SrYMg₄Pt₂ in No. 38; GGA-PBEsol; V/N: 22 A^3/atom
Au₃InSn₂ in No. 191; MACE-MPA-0 (machine-learned potential) (remark: doubtful: it relaxed to a cell whose proportions differ from the given one's by over 8%); G_VRH: 7.47 GPa; aggregate Young's modulus Y (VRH): 21.53 GPa; elastic stiffness coefficient c11: 96.67 GPa; elastic stiffness coefficient c12: 64.52 GPa; elastic stiffness coefficient c13: 49.17 GPa; elastic stiffness coefficient c33: 59.74 GPa
ScSeS in No. 2; HSE (remark: doubtful); harmonic mean of the directional hole effective masses: 0.384 mₑ
BaSrYTaO₆ in No. 82; r²SCAN; theoretical smallest direct gap: 4.306 eV
MnPd₂PtNi₄ in No. 123; r²SCAN; DOS within ~0.2 eV of EF: 0.995 states/eV per atom; spin polarisation near the Fermi level: -66.04 %; maximum atom-resolved spin moment: 3.959 μB; orbital moment m_orb of the most strongly magnetic element: 0.008 μB
double perovskite Sr₂CoNbO₆ in No. 225; r2SCAN+SOC (remark: doubtful); harmonic mean of the directional hole effective masses: 3.167 mₑ
Ti₂Cr₂CN₃ in No. 35; r²SCAN; E_form: -1.2 eV/atom
NaMg₂AlSeS₃ in No. 8, -1% biaxial strain in the (010) plane; r²SCAN (remark: doubtful); harmonic mean of the directional hole effective masses: 1.777 mₑ
Y₂Zn₁₇ in No. 166; r²SCAN; theoretical band gap Eg: 0.0 eV
YGeTaO₆ in No. 149; N12; Debye characteristic temperature from elastic data: 495.7 K
Pt₂HgSn₄ in No. 166; r²SCAN; V/N: 23 A^3/atom
Ag₈CuSn₃ in No. 156; rVV10; V/N: 20 A^3/atom